Calculated properties

At the r2SCAN+rVV10 level, La₅P₄S (Immm, no. 71) shows a nearest-neighbour La–P distance of 2.95 Å and a nearest-neighbour La–S distance of 3.00 Å.
At the r2SCAN meta-GGA level, SrCa₂Pd₂ (C2/c, no. 15) shows a nearest-neighbour Ca–Pd distance of 2.87 Å and a nearest-neighbour Sr–Pd distance of 3.17 Å.
At the r2SCAN meta-GGA level, Cs₄NaHg₃F₁₂ (Im-3m, no. 229) shows a nearest-neighbour Hg–F distance of 2.19 Å, a nearest-neighbour Na–F distance of 2.36 Å and a nearest-neighbour Cs–F distance of 3.21 Å.
At the r2SCAN+U level, PuMoF₆ (C2/m, no. 12) shows a nearest-neighbour Mo–F distance of 2.03 Å and a nearest-neighbour Pu–F distance of 2.37 Å.